Simulation summary

formula & space group & functional & cell volume per atom [Å3/atom] \\
\hline
Hf2C & Fd-3m & GGA-PBEsol & 16.1 \\
tetragonal HfFeIr$_{2}$Co$_{2}$Ga$_{2}$ & #115 & MACE-MPA-0 (machine-learned potential) & 14.0 \\